When a substitutional Pd impurity in cubic C (Fd-3m) (charge +1, spin 1/2, about C3v symmetry, nucleus: C with 4 C at 1.52 to 1.55 Å, 2.25 Å from the atom with the most spin, mean of 3 alike) is calculated with DD-PBE0 on HSE06 geometries, the ¹³C isotropic hyperfine parameter a_iso is 36.8 MHz, the dipolar ¹³C hyperfine coupling constant T (A∥ = a_iso + 2T) is 4.25 MHz and the atomic spin population (Voronoi partitioning) is 0.035 electrons.